Simulation summary

## a-InGaZnO4 obtained at a quenching rate of 270 K ps⁻¹, Zn atom (neighbours O at 1.80, 1.92 and 2.01 Å; nearest metal Ga at 3.08 Å; 2.19 Å from the defect) at an O vacancy holding one H (charge 0; as H on metal; the missing O was bonded to 2 In and 1 Ga; nearest metals In at 2.0 Å, Zn at 2.2 Å, Zn at 2.6 Å, Zn at 2.7 Å and Ga at 2.9 Å)
LAK on r2SCAN geometries results
remark: not checked against measurements; a learned potential made the glass; it may ionize in a larger cell; the isotropic part lacks core polarization
a_iso(⁶⁷Zn): -6.8 MHz
zinc-67 principal hyperfine parameter A of smallest magnitude: -3.2 MHz
intermediate-magnitude ⁶⁷Zn A-tensor principal component: -7.4 MHz
largest-magnitude principal component of the zinc-67 hyperfine interaction: -9.7 MHz

## amorphous In-Zn oxide (In:Zn = 1:2), Zn atom (neighbours O at 1.97, 1.97, 1.99 and 2.01 Å; nearest metal Zn at 2.75 Å; 2.27 Å from the defect) at interstitial H (charge 0; as H on metal; nearest metals Zn at 1.7 Å, In at 2.0 Å, Zn at 2.3 Å, In at 2.8 Å and In at 2.9 Å)
HSE06 on r2SCAN geometries results
remark: a learned potential made the glass; the structure isn't a minimum in HSE06; the isotropic part lacks core polarization; this form is never the stable one in HSE06
a_iso(⁶⁷Zn): -12.2 MHz
zinc-67 principal hyperfine parameter A of smallest magnitude: -11.0 MHz
intermediate-magnitude ⁶⁷Zn A-tensor principal component: -12.1 MHz
largest-magnitude principal component of the zinc-67 hyperfine interaction: -13.5 MHz